{"formula": "BaGe4O6Sr", "sg": "Amm2", "xc": "HSE06", "heat of formation [eV per atom]": -1.90}
{"formula": "CoSiTa", "sg": "R-3m", "xc": "r2SCAN-L", "heat of formation [eV per atom]": -0.14}
{"formula": "C6H4Br2O2Te", "sg": "Pc", "xc": "PBEsol+D3", "remark": "doubtful: it includes the strain energy of another functional's geometry", "heat of formation [eV per atom]": -0.10}
{"formula": "Ag2Ba2SSe4Zr", "sg": "Cm", "xc": "HSE06", "heat of formation [eV per atom]": -1.46}
{"formula": "Co3Cu2In", "sg": "C2/m", "xc": "SOGGA11", "remark": "doubtful: it includes the strain energy of another functional's geometry", "heat of formation [eV per atom]": 0.25}
{"formula": "Ba2NiPtZn6", "sg": "Fm-3m", "xc": "r2SCAN", "heat of formation [eV per atom]": -0.37}
{"formula": "PbCu2GeO4", "sg": "I222", "xc": "r2SCAN", "heat of formation [eV per atom]": -1.14}
{"formula": "Na2O", "sg": "R-3m", "xc": "SevenNet-0 (machine-learned potential)", "heat of formation [eV per atom]": -1.16, "observed": "Na2O (Fm-3m): formation enthalpy = -414.22 kJ/mol (298.15 K)"}
{"formula": "AlB3N4", "sg": "Amm2", "xc": "RPA@r2SCAN", "heat of formation [eV per atom]": -1.02}
{"formula": "Ni5Ti2", "sg": "R-3m", "xc": "PBEsol", "heat of formation [eV per atom]": 0.05}
{"formula": "InLaSeTe", "sg": "Pm", "xc": "HSE06", "heat of formation [eV per atom]": -1.40}
{"formula": "Al5Ni2Ru3", "sg": "P2/m", "xc": "PBEsol", "heat of formation [eV per atom]": -0.71}
{"formula": "IrCo2PtSi4", "sg": "Pmmm", "xc": "PBEsol", "heat of formation [eV per atom]": -0.37}
{"formula": "AlCuMg3PtY3", "sg": "P-6", "xc": "LDA", "remark": "doubtful: it includes the strain energy of another functional's geometry", "heat of formation [eV per atom]": -0.49}
{"formula": "Al3Ni2Ru4Ti3", "sg": "P3m1", "xc": "PBEsol", "heat of formation [eV per atom]": -0.73}
{"formula": "CoSc2Ta", "sg": "Imm2", "xc": "PBEsol", "heat of formation [eV per atom]": -0.06}